DFT results

2H-WSe2 (P63/mmc), N on Se's site next to a vacancy of Se, 2H polytype, at the measured lattice, charge +1, C3v symmetry, local vibrational mode: the highest of 2, 2-fold degenerate / DFT-r2SCAN / fractional contribution of the defect's nitrogen atom to the kinetic energy of the mode 0.96
BN, N PKA, hexagonal BN structure, atom with 3 B neighbours, 192 atoms at 0 K, lattice from r2SCAN+rVV10, recoil direction [1 -0.55 -0.45 -0.43] (45° from a bond), passing 0.6 Å from the N atom 5.0 Å along the path, one run with a 24.8 eV recoil / HSE06 on r2SCAN geometries (remark: not checked against measurements) / max. PE over trajectory frames (perfect lattice taken as zero) 19.31 eV
interstitial H in amorphous In-Ga-Sn-Zn oxide (In:Ga:Sn:Zn = 2:1:1:2), site-averaged / HISS + transition-state theory with r2SCAN prefactors (remark: a learned potential made the glass; not checked against measurements) / lg(k/s⁻¹) of the lowest-barrier H⁺ hop to a different O at 100 °C, charge state +1 3.3 / lg(k/s⁻¹) of the lowest-barrier H⁺ hop to a different O at 250 °C, charge state +1 6.1 / lg(k/s⁻¹) of the lowest-barrier H⁺ hop to a different O at 400 °C, charge state +1 7.7
a C vacancy near the interface of SiO2 on the polar faces of 4H-SiC (model 3), 3.8 Å into the 4H-SiC from interface 1, the Si face, (0001), of 4H-SiC against SiO2, at a site bonded to 4 Si / DFT-HSE06 (remark: one site in one model) / net spin moment, q = 0 0.00 Bohr magnetons / closest Si–Si distance across the vacancy at charge 0 2.66 angstrom